Calculated properties

Task: estimate the r2SCAN+U result for CaMn3V4O12 [C2/m].
Answer: Bader volume averaged over Ca sites 11.2 Å3, Bader volume averaged over Mn sites 9.1 Å3, Bader volume averaged over V sites 7.1 Å3 and Bader volume averaged over O sites 11.3 Å3

Task: estimate the r2SCAN+rVV10 result for Ag8SnTe6 [Pmn21].
Answer: Bader volume averaged over Ag sites 22.0 Å3, Bader volume averaged over Sn sites 23.0 Å3 and Bader volume averaged over Te sites 34.0 Å3